α-yttrium sulfofluoride, substitutional oxygen impurity at the fluorine site / r²SCAN with HSE06 band edges / trap level Et − Ev (1+/0) 0.22 eV / trap depth Ec − Et (1+/0) 2.06 eV / trap level Et − Ev (0/1-) 0.38 eV / trap depth Ec − Et (0/1-) 1.91 eV
Mg6GeO8 (No. 225), substitutional nitrogen impurity at the oxygen site, site 24e at 0.23 0 0 / r²SCAN with HSE06 band edges / trap level Et − Ev (2+/1+) 0.54 eV / trap depth Ec − Et (2+/1+) 5.65 eV / trap level Et − Ev (1+/0) 1.45 eV / trap depth Ec − Et (1+/0) 4.74 eV / trap level Et − Ev (0/1-) 2.71 eV / trap depth Ec − Et (0/1-) 3.47 eV
AgCuAl2Se4 (No. 121), selenium vacancy defect / DD-RSH-CAM / trap level Et − Ev (2+/0) 0.70 eV / trap depth Ec − Et (2+/0) 1.65 eV / trap level Et − Ev (0/1-) 1.64 eV / trap depth Ec − Et (0/1-) 0.71 eV / trap level Et − Ev (1-/2-) 2.22 eV / trap depth Ec − Et (1-/2-) 0.13 eV
barium tetragermanate (No. 150), substitutional carbon impurity at the oxygen site, site 6g at 0.25 0.51 0.33 / HSE (remark: further charges may be stable; The perfect crystal gains by a distortion that a defect or a carrier set off in another calculation, so it is probably unstable at 0 K, and these numbers are for the undistorted form) / trap level Et − Ev (4+/2+) 2.21 eV / trap depth Ec − Et (4+/2+) 3.05 eV / trap level Et − Ev (2+/0) 2.68 eV / trap depth Ec − Et (2+/0) 2.58 eV / trap level Et − Ev (0/1-) 4.19 eV / trap depth Ec − Et (0/1-) 1.07 eV